Simulation summary

## Hf2Ti3Nb3C4 (space group P3m1), neutral Hf vacancy defect (Vac_Hf) (next to 6 Hf, 3 Nb and 3 Ti), 48-atom cell, from the pure elements
r2SCAN+SOC results
remark: doubtful: it includes the strain energy of another functional's geometry
defect formation energy: 2.53 eV

## Ba2AlSiP (space group P-1), neutral Ba vacancy defect (Vac_Ba) (14-fold site), 30-atom cell, from the pure elements
PET-MAD-S 1.6 (machine-learned potential) results
defect formation energy: 3.95 eV

## Ca3ZnAl3Ge2 (space group P-62m), neutral Al-on-Ge antisite defect (Al_Ge), 27-atom cell, from the pure elements
HSE06 results
remark: doubtful: it includes the strain energy of another functional's geometry
defect formation energy: 0.98 eV

## Nb2VMo (space group F-43m), neutral Mo-on-Nb antisite (next to 4 Mo and 4 Nb), 32-atom cell, from the pure elements
mBEEF results
remark: doubtful: it includes the strain energy of another functional's geometry
defect formation energy: -0.23 eV

## Al4P3As (space group Pmm2), neutral As-on-P antisite (site 1 of 2), 32-atom cell, from the pure elements
r2SCAN+D4 results
remark: doubtful: it includes the strain energy of another functional's geometry
defect formation energy: 0.24 eV

## Hf3Zr7Ga3Sb3 (space group P-62m), neutral Ga-on-Hf antisite, 32-atom cell, from the pure elements
PBEsol results
defect formation energy: 1.53 eV

## WMo3N2 (space group P-4m2), neutral W vacancy, 24-atom cell, from the pure elements
PET-OMAD-S (machine-learned potential) results
defect formation energy: 0.78 eV

## Mn2Fe5Ni3 (space group P2/m), neutral Ni vacancy defect (Vac_Ni) (next to 8 Fe and 4 Ni), 40-atom cell, from the pure elements
r2SCAN+rVV10 results
remark: doubtful: it includes the strain energy of another functional's geometry
defect formation energy: 2.09 eV